Simulation summary

With transition-state theory on HSE06-D3(BJ)//r²SCAN+rVV10, we obtain for the reaction RuO4 → RuO3* + O* on Cu2O(100) with 5.6 bridging OH per nm² (a model of copper's native oxide) (1.43 nm² cell, gas at 10 Pa) (remark: r2SCAN+rVV10 missed its lab check on sticking probabilities; a lower path may exist; a spin crossing wasn't calculated; a structure isn't fully relaxed; an electron probably moves on adsorption; its electronic state is in doubt; the product can fall back, so it assumes a further step that takes 1 s; with estimated vibrations) a log10 of the net turnover frequency in s⁻¹ at 150 °C, neglecting competing reactions of -11.4, a log10 of the net turnover frequency in s⁻¹ at 250 °C, neglecting competing reactions of -9.4, a log10 of the net turnover frequency in s⁻¹ at 350 °C, neglecting competing reactions of -8.7 and a log10 of the net turnover frequency in s⁻¹ at 450 °C, neglecting competing reactions of -9.2.

With transition-state theory on r²SCAN+rVV10, we obtain for the reaction HfCp(NMe2)3 → Hf(C5H5)(NMe2)2* + NMe2* (HfCp(NMe2)3 = (cyclopentadienyl)tris(dimethylamido)hafnium) at a full inhibitor layer of butanoic acid (bound by nPrCOOH → C4H7O2* + ½ H2; 6.3 per nm²) on pristine Ru(0001) (surface cell area 1.57 nm², p = 10 Pa) (remark: not checked against measurements; a surface atom is drawn up, over an unknown barrier; an inhibitor lifts off the surface, over an unknown barrier; from a constrained structure, not a true saddle; includes a rearrangement of the surface; its electronic state is in doubt; the final products' energy is unknown; the inhibitors move aside, over an unknown barrier; with estimated vibrations) a log10 of the net turnover frequency in s⁻¹ at 150 °C, neglecting competing reactions of -77.4, a log10 of the net turnover frequency in s⁻¹ at 250 °C, neglecting competing reactions of -63.9 and a log10 of the net turnover frequency in s⁻¹ at 350 °C, neglecting competing reactions of -54.8.

With transition-state theory on rev-vdW-DF2//r²SCAN+rVV10, we obtain for the reaction Hf(NMe2)4 → Hf(NMe2)3* + NMe2* (Hf(NMe2)4 = tetrakis(dimethylamido)hafnium) at a full inhibitor layer of butylphosphonic acid (bound by BuPO3H2 → PC4H10O3* + ½ H2; 5.4 per nm²) on pristine Cu(111) (surface cell area 1.48 nm², p = 10 Pa) (remark: not checked against measurements; a surface atom is drawn up, over an unknown barrier; from a constrained structure, not a true saddle; its electronic state is in doubt; the final products' energy is unknown; with estimated vibrations) a log10 of the net turnover frequency in s⁻¹ at 150 °C, neglecting competing reactions of -46.9, a log10 of the net turnover frequency in s⁻¹ at 250 °C, neglecting competing reactions of -39.0 and a log10 of the net turnover frequency in s⁻¹ at 350 °C, neglecting competing reactions of -33.6.

Calculations on the reaction Ru(CO)3(tmm·H)* + H2 → Ru(CO)2(tmm·H)(H2)* + CO on OH-terminated a-SiO<sub>2</sub> (4.1 groups/nm²) following O–H* + Ru(tmm)(CO)<sub>3</sub>(g) → O–Ru(CO)<sub>3</sub>(tmm·H)* (surface cell area 1.45 nm², p = 10 Pa) with transition-state theory on HSE06-D3(BJ)//r²SCAN+rVV10 (remark: not checked against measurements; a lower path may exist; one patch of a glass that a learned potential made; the ligand could probably leave far faster unaided; the slab has a lower form; with estimated vibrations) yield a log10 of the net turnover frequency in s⁻¹ at 150 °C, neglecting competing reactions of -14.2, a log10 of the net turnover frequency in s⁻¹ at 250 °C, neglecting competing reactions of -10.8, a log10 of the net turnover frequency in s⁻¹ at 350 °C, neglecting competing reactions of -8.5 and a log10 of the net turnover frequency in s⁻¹ at 450 °C, neglecting competing reactions of -6.8.

With transition-state theory on r²SCAN+rVV10, we obtain for the reaction RuO3(OH)* + H2 → RuHO2(OH)2* on TiN(111), with a full layer of O in the places of the next N, and H on one O in three, carrying the product of O-H* + RuO4 → O* and (RuO4·H)* (surface cell area 0.93 nm², p = 10 Pa) (remark: not checked against measurements; a structure isn't fully relaxed; includes a rearrangement of the surface; the adsorbed molecule has a nearly broken bond; the product can fall back, so it assumes a further step that takes 1 s; the reference surface relaxed to a lower form) a log10 of the net turnover frequency in s⁻¹ at 150 °C, neglecting competing reactions of 0.6, a log10 of the net turnover frequency in s⁻¹ at 250 °C, neglecting competing reactions of 0.5, a log10 of the net turnover frequency in s⁻¹ at 350 °C, neglecting competing reactions of -1.3 and a log10 of the net turnover frequency in s⁻¹ at 450 °C, neglecting competing reactions of -2.6.

Calculations on the reaction O-H* + AlMe2(OiPr) → O-AlMe2* + iPrOH (AlMe2(OiPr) = isopropoxodimethylaluminium) at a full inhibitor layer of (dimethylamino)trimethylsilane (bound by SiMe3(NMe2) + H* → SiC3H9* + C2H7N; 2.7 per nm²) on amorphous Al<sub>2</sub>O<sub>3</sub> surface bearing 7.2 OH groups per nm² (surface cell area 1.11 nm², p = 10 Pa) with transition-state theory on rev-vdW-DF2//r²SCAN+rVV10 (remark: not checked against measurements; from a constrained structure, not a true saddle; one patch of a glass that a learned potential made; the slab has a lower form; the top may be a constrained point on the way into the layer; with estimated vibrations) yield a log10 of the net turnover frequency in s⁻¹ at 150 °C, neglecting competing reactions of -5.7, a log10 of the net turnover frequency in s⁻¹ at 250 °C, neglecting competing reactions of -5.8 and a log10 of the net turnover frequency in s⁻¹ at 350 °C, neglecting competing reactions of -5.8.

With transition-state theory on HSE06-D3(BJ)//r²SCAN+rVV10, we obtain for the reaction N-H* + Mo(NtBu)2(NMe2)2 → N-Mo(NtBu)2(NMe2)* + HNMe2 (Mo(NtBu)2(NMe2)2 = bis(tert-butylimido)bis(dimethylamido)molybdenum) at a full inhibitor layer of acetylacetone (enol) (bound by Hacac + NH2* → C5H7O2* + NH3; 3.4 per nm²), less one molecule per cell, on a-Si<sub>3</sub>N<sub>4</sub> with 4.3 NH<sub>2</sub>/nm² and 4.3 NH/nm² (surface cell area 1.16 nm², p = 10 Pa) (remark: not checked against measurements; crowded by its periodic images; from a constrained structure, not a true saddle; its edge-sharing tetrahedra may be unusually reactive; one patch of a glass that a learned potential made; the slab has a lower form; with estimated vibrations) a log10 of the net turnover frequency in s⁻¹ at 150 °C, neglecting competing reactions of -36.4, a log10 of the net turnover frequency in s⁻¹ at 250 °C, neglecting competing reactions of -30.5 and a log10 of the net turnover frequency in s⁻¹ at 350 °C, neglecting competing reactions of -26.4.

Calculations on the reaction benzotriazole → C6H5N3* (with its ring open) on bare Mo(110) (1.12 nm² cell, gas at 10 Pa) with transition-state theory on rev-vdW-DF2//r²SCAN+rVV10 (remark: this method missed its lab check on sticking probabilities) yield a log10 of the net turnover frequency in s⁻¹ at 150 °C, neglecting competing reactions of 4.4, a log10 of the net turnover frequency in s⁻¹ at 250 °C, neglecting competing reactions of 4.3, a log10 of the net turnover frequency in s⁻¹ at 350 °C, neglecting competing reactions of 4.3 and a log10 of the net turnover frequency in s⁻¹ at 450 °C, neglecting competing reactions of 4.3.

Calculations on the reaction MoO2Cl* + H2 → MoHO2* + HCl on amorphous HfO<sub>2</sub> with 6.7 OH per nm² plus the O-MoO<sub>2</sub>Cl* groups left by O-H* + MoO<sub>2</sub>Cl<sub>2</sub> → O-MoO<sub>2</sub>Cl* + HCl (surface cell area 1.19 nm², p = 10 Pa) with transition-state theory on r²SCAN+rVV10 (remark: not checked against measurements; no saddle was found; one patch of a glass that a learned potential made) yield a log10 of the net turnover frequency in s⁻¹ at 150 °C, neglecting competing reactions of -13.2, a log10 of the net turnover frequency in s⁻¹ at 250 °C, neglecting competing reactions of -10.0, a log10 of the net turnover frequency in s⁻¹ at 350 °C, neglecting competing reactions of -7.8 and a log10 of the net turnover frequency in s⁻¹ at 450 °C, neglecting competing reactions of -6.3.

Calculations on the reaction O-H* + MoO2Cl2 → O-MoOCl2(OH)* at a full inhibitor layer of aniline (bound by aniline + OH* → C6H6N* + H2O; 3.9 per nm²), less one molecule per cell, on amorphous Ta<sub>2</sub>O<sub>5</sub> surface bearing 4.7 OH groups per nm² (surface cell area 1.27 nm², p = 10 Pa) with transition-state theory on HSE06-D3(BJ)//r²SCAN+rVV10 (remark: not checked against measurements; an unconfirmed saddle; one patch of a glass that a learned potential made; the product can fall back, so it assumes a further step that takes 1 s; the slab has a lower form; with estimated vibrations) yield a log10 of the net turnover frequency in s⁻¹ at 250 °C, neglecting competing reactions of -6.1, a log10 of the net turnover frequency in s⁻¹ at 400 °C, neglecting competing reactions of -7.8 and a log10 of the net turnover frequency in s⁻¹ at 550 °C, neglecting competing reactions of -8.9.

Calculations on the reaction Ru(EtCp)2 → Ru(EtCp)* + EtCp* (Ru(EtCp)2 = bis(ethylcyclopentadienyl)ruthenium) at a full inhibitor layer of butanethiol (bound by BuSH → C4H9* + S* + ½ H2; 2.7 per nm²) on pristine W(110) (surface cell area 1.48 nm², p = 10 Pa) with transition-state theory on rev-vdW-DF2//r²SCAN+rVV10 (remark: not checked against measurements; a structure isn't fully relaxed; from a constrained structure, not a true saddle; the final products' energy is unknown; the inhibitors move aside, over an unknown barrier; with estimated vibrations) yield a log10 of the net turnover frequency in s⁻¹ at 150 °C, neglecting competing reactions of -39.3, a log10 of the net turnover frequency in s⁻¹ at 250 °C, neglecting competing reactions of -32.1 and a log10 of the net turnover frequency in s⁻¹ at 350 °C, neglecting competing reactions of -27.2.

Calculations on the reaction O-H* + Ru(dmbd)(CO)3 → O-Ru(CO)3(dmbd·H)* (Ru(dmbd)(CO)3 = tricarbonyl(2,3-dimethylbutadiene)ruthenium) on amorphous TiO<sub>2</sub> surface bearing 4.1 OH groups per nm² (surface cell area 1.46 nm², p = 10 Pa) with transition-state theory on ωB97M-V//r²SCAN+rVV10 (remark: r2SCAN+rVV10 missed its lab check on sticking probabilities; a lower path may exist; its electronic state is in doubt; one patch of a glass that a learned potential made; the product can fall back, so it assumes a further step that takes 1 s) yield a log10 of the net turnover frequency in s⁻¹ at 150 °C, neglecting competing reactions of -7.1, a log10 of the net turnover frequency in s⁻¹ at 250 °C, neglecting competing reactions of -8.6, a log10 of the net turnover frequency in s⁻¹ at 350 °C, neglecting competing reactions of -9.7 and a log10 of the net turnover frequency in s⁻¹ at 450 °C, neglecting competing reactions of -10.4.

With transition-state theory on r²SCAN+rVV10, we obtain for the reaction N-H* + HfCp(OMe)3 → N-Hf(OMe)3* + CpH (HfCp(OMe)3 = (cyclopentadienyl)trimethoxohafnium) on AlN(0001) surface terminated by NH<sub>2</sub> on three quarters of the top Al and by NH<sub>3</sub> on the remaining quarter (surface cell area 1.00 nm², p = 10 Pa) (remark: this method missed its lab check on sticking probabilities; a lower path may exist; the polar slab has an unscreened field; with estimated vibrations) a log10 of the net turnover frequency in s⁻¹ at 150 °C, neglecting competing reactions of -16.9, a log10 of the net turnover frequency in s⁻¹ at 250 °C, neglecting competing reactions of -14.7, a log10 of the net turnover frequency in s⁻¹ at 350 °C, neglecting competing reactions of -13.2 and a log10 of the net turnover frequency in s⁻¹ at 450 °C, neglecting competing reactions of -12.1.